compound	space group	case	method	remark	defect–dislocation interaction energy at defect charge q = 0, with attraction counted as positive [eV]
Si	Fd-3m, cubic	Sn_Si at the 90° Shockley partial, Burgers vector 1/6⟨112⟩, line along ⟨110⟩, glide plane (111), core structure: glide set, with the double-period reconstruction, one defect per 15.4 Å of line	dielectric-dependent r2SCAN hybrid on r2SCAN geometries	the same calculation in r2SCAN missed its lab check	0.51